First-principles data

1. Ge(110), with one H on each top Ge atom, etch step (*Ge)(*GeH)2Ge(OH) + H2O(g) → (*Ge)(*GeH)Ge(OH)2 + *GeH2 (H2O breaking the Ge-Ge chain bond), 1.36 nm² cell: transition-state theory on HSE06-D3(BJ)//r²SCAN+rVV10 (remark: r2SCAN+rVV10 missed its lab check on barriers) log10 of the rate of crossing the barrier in s⁻¹ (from the gas at 1 Torr, per free site, 25 °C) -28.8, log10 of the rate of crossing the barrier in s⁻¹ (from the gas at 1 Torr, per free site, 250 °C) -15.7, log10 of the rate of crossing the barrier in s⁻¹ (from the gas at 1 Torr, per free site, 600 °C) -8.6, log10 of the rate constant of crossing the barrier in s⁻¹ (from the adsorbed state, 25 °C) -24.6, log10 of the rate constant of crossing the barrier in s⁻¹ (from the adsorbed state, 250 °C) -9.5, log10 of the rate constant of crossing the barrier in s⁻¹ (from the adsorbed state, 600 °C) -1.5